1. GaN, vacancy–cadmium complex (v_N–Cd_Ga), charge +2, atom: Cd with 3 N at 2.14 Å, part of the defect: HSE06 ΔSCF on r2SCAN geometries (remark: such values missed their lab check, which had only other elements) Cd 3d XPS chemical shift vs. Cd on the Ga site (q = -1) 2.16 eV
2. CdTe, substitutional tin impurity at the cadmium site (Sn_Cd), charge 0, atom: Cd with 4 Te at 2.83 to 2.84 Å, 4.7 Å from the defect: r2SCAN ΔSCF (remark: such values missed their lab check, which had only other elements) change in cadmium 3d binding energy from its perfect-crystal value 0.00 eV, Cd 3d BE shift due to initial-state effects, relative to the perfect lattice 0.02 eV, final-state term of the Cd 3d CLS (referenced to the defect-free bulk) -0.02 eV